DFT results

Task: estimate the r2SCAN+rVV10 result for C24H26N4O14Zn in P-1.
Answer: mean Bader atomic volume of nitrogen 8.2 Å3, mean Bader atomic volume of hydrogen 4.6 Å3, mean Bader atomic volume of zinc 8.8 Å3, mean Bader atomic volume of carbon 9.8 Å3 and mean Bader atomic volume of oxygen 16.5 Å3

Q: What does DFT (r2SCAN) give for FrIn(SO4)2 in C2/m?
A: The mean Bader atomic volume of francium is 41.2 Å3, the mean Bader atomic volume of indium is 11.3 Å3, the mean Bader atomic volume of sulfur is 3.5 Å3 and the mean Bader atomic volume of oxygen is 16.2 Å3.

Q: What does DFT (r2SCAN) give for MgScB4 in Immm?
A: The mean Bader atomic volume of scandium is 9.3 Å3, the mean Bader atomic volume of magnesium is 5.0 Å3 and the mean Bader atomic volume of boron is 11.2 Å3.

Q: What does DFT (r2SCAN) give for W4B3 in C2/m?
A: The mean Bader atomic volume of tungsten is 13.8 Å3 and the mean Bader atomic volume of boron is 8.4 Å3.

Q: What does DFT (r2SCAN) give for Cs2CaTa6Cl18 in R-3?
A: The mean Bader atomic volume of cesium is 36.4 Å3, the mean Bader atomic volume of calcium is 13.8 Å3, the mean Bader atomic volume of tantalum is 13.8 Å3 and the mean Bader atomic volume of chlorine is 28.2 Å3.

Task: estimate the DFT (r2SCAN) result for NiGa2Al6 in P-62m.
Answer: mean Bader atomic volume of nickel 29.0 Å3, mean Bader atomic volume of gallium 25.7 Å3 and mean Bader atomic volume of aluminum 10.3 Å3

Q: What does r2SCAN+rVV10 give for Y8Ge3AsTe4 in R-3m?
A: The mean Bader atomic volume of yttrium is 16.5 Å3, the mean Bader atomic volume of germanium is 35.5 Å3, the mean Bader atomic volume of arsenic is 34.7 Å3 and the mean Bader atomic volume of tellurium is 40.6 Å3.

Q: What does DFT (r2SCAN) give for Sc2RuPdGa4 in Amm2?
A: The mean Bader atomic volume of scandium is 11.5 Å3, the mean Bader atomic volume of ruthenium is 21.7 Å3, the mean Bader atomic volume of palladium is 21.0 Å3 and the mean Bader atomic volume of gallium is 17.0 Å3.